Computed values

Q: What does r²SCAN give for In$_2$P$_2$O$_7$ (space group P2$_1$/c, #14)?
A: The highest phonon frequency is 1254 cm-1 and the highest longitudinal phonon frequency at gamma is 1254 cm-1.